1. HfZrTaSe6 (P3m1): HSE06+D3(BJ) (remark: doubtful: it includes the strain energy of another functional's geometry) ΔH_f -1.3 eV per atom
2. NiPt2Sc (I4/mmm): PBEsol ΔH_f -0.8 eV per atom
3. Ru2RhNi2Al5 (R-3m): r2SCAN-L (remark: doubtful: it includes the strain energy of another functional's geometry) ΔH_f -0.8 eV per atom
4. NbPt4Se10 (C2/m): rev-vdW-DF2 ΔH_f -0.4 eV per atom